Simulation summary

compound, system, method, remark, "passivation reaction energy referenced to N₂ molecules, with the Fermi level at mid-gap of amorphous In₃GaZn₂O₈ (negative = exothermic) [eV]", "reaction energy for passivating the defect with NH₃ and liberating 3/2 H₂, Fermi level at the middle of the amorphous In₃GaZn₂O₈ band gap (exothermic negative) [eV]"
V_O–N complex near the a-Al₂O₃/a-In₃GaZn₂O₈ interface, 0.4 Å from interface 2 on the amorphous Al₂O₃ side, HSE06 hybrid DFT, one site in one model; a nearby site is lower; a lower state of another sort isn't counted; includes a wider rearrangement of the stack; a lower structure may be missing; not checked against measurements, 1.20, 2.31